Computed values

Task: estimate the PBEsol on HSE06 geometries result for the magnesium–copper complex (Mg_Hf–Cu_i) in monoclinic HfO2 (q = +2, S = 1/2, approximately C1 symmetry).
Answer: total net spin on copper atoms 0.01 electrons, total net spin on hafnium atoms -0.03 electrons, total net spin on magnesium atoms 0.00 electrons and total net spin on oxygen atoms 1.02 electrons